Simulation summary

* Zn2AsBr in P2, no. 3: GLLB-SC hole mass (harmonic mean over directions) 0.304 m_e